Simulation summary

Formula; Symmetry; Case; Method; Remark; Result; measured
Cs2FCl; R-3m; -; DFT-PBEsol; -; lowest zone-center optical phonon frequency (negative if imaginary) 46.55 cm^-1; -
Ga2O3; C2/c; in the unit cell of Al2O3; DFT-PBEsol; -; "lowest zone-center optical phonon frequency (negative if imaginary) 103.6 cm^-1; average ε∞ 3.477; static refractive index n(0) averaged over directions 1.865"; "unstrained Ga2O3 (C2/m): refractive index 1.93; unstrained Ga2O3 (β, C2/m): electronic permittivity 3.57"
Ba2TiMoO6; Fm-3m; -; PET-OMat-S (machine-learned potential); -; lowest zone-center optical phonon frequency (negative if imaginary) 119.5 cm^-1; -
Janus SnSSe; P3m1; ε_biax = -0.75% in the (0001) plane; DFT (LDA); -; lowest zone-center optical phonon frequency (negative if imaginary) 150.1 cm^-1; -
In2GaAlAs4; P-4m2; in the unit cell of In2GaAlSb4; DFT-r2SCAN; -; lowest zone-center optical phonon frequency (negative if imaginary) 46.27 cm^-1; -
CoCu3Al8; C2; -; MACE-MPA-0 (machine-learned potential); -; lowest zone-center optical phonon frequency (negative if imaginary) 96.04 cm^-1; -
IrNiCu2; Cm; -; SevenNet-0 (machine-learned potential); -; lowest zone-center optical phonon frequency (negative if imaginary) 93.62 cm^-1; -
ordered Sn0.5Ge0.5O2; Cmmm; -; DFT-PBE; -; lowest zone-center optical phonon frequency (negative if imaginary) 120.2 cm^-1; -
MgPbN2; P3m1; at 12 GPa; SevenNet-0+D3(BJ) (machine-learned potential); -; lowest zone-center optical phonon frequency (negative if imaginary) 72.28 cm^-1; -
NiWO4; P2/c; +3% uniaxial strain along [100], other dimensions held; DFT-PBEsol; not the ground state; lowest zone-center optical phonon frequency (negative if imaginary) 93.02 cm^-1; -
InGa4P2Sb3; R3m; -; PET-OMat-S (machine-learned potential); -; lowest zone-center optical phonon frequency (negative if imaginary) 32.27 cm^-1; -
HfTi2SiO8; C2/m; -; SevenNet-0+D3(BJ) (machine-learned potential); -; lowest zone-center optical phonon frequency (negative if imaginary) -118.3 cm^-1; -